Calculated properties

## SF4 on the bare rhodium (111) surface, not dissociated, surface concentration 1.01E14 cm-2
r²SCAN+rVV10 results
min. d(S–Rh), adsorbate S to surface Rh: 2.32 angstrom
min. d(F–Rh), adsorbate F to surface Rh: 2.23 angstrom
largest change in d(S–F) from the free to the adsorbed molecule: 0.127 angstrom